Simulation summary

Calculations on MgScTa (space group I4mm, No. 107) with DFT-PBEsol (remark: without LO-TO splitting) yield a top optical phonon of 248 cm⁻¹.